Crystal, Space group, Case, Method, Mean outward relaxation of the nearest neighbours around the defect [Å], Largest host-atom relaxation distance [Å]
PtCuNi, "F-43m, no. 216", "neutral Cu monovacancy, 24-atom supercell", DFT-PBEsol, -0.234, 0.663